First-principles data

methyl-functionalized amorphous SiO2 (model of SiOCH) with 2.8 Si-CH3/nm² and 1.4 OH/nm², reaction HCOOH → O2CH* + H* (by O-H scission, opening one of the surface's Si-O bonds), at a gas pressure of 10 Pa, in a 1.45 nm² simulation cell
functional: transition-state theory on optB88-vdW//r2SCAN+rVV10
remark: r2SCAN+rVV10 missed its lab check on sticking probabilities; one patch of a glass that a learned potential made; the slab may have a lower form; with estimated vibrations
log10 of the rate constant of the reaction from the adsorbed state in s⁻¹ (250 °C): -4.2

non-crystalline Si3N4 with 4.3 surface NH2 and 4.3 surface NH per square nanometer, reaction [C2H3O2]* + TiCl4 → Cl* + [C2H3O2]TiCl3 at a full inhibitor layer of acetic acid (bound by AcOH + NH2* → C2H3O2* + NH3; 4.3 per nm²), at a gas pressure of 10 Pa, in a 1.16 nm² simulation cell
functional: transition-state theory on rev-vdW-DF2//r2SCAN+rVV10
remark: not checked against measurements; its edge-sharing tetrahedra may be unusually reactive; one patch of a glass that a learned potential made; the slab has a lower form; with estimated vibrations
log10 of the rate constant of the reaction from the adsorbed state in s⁻¹ (250 °C): -1.5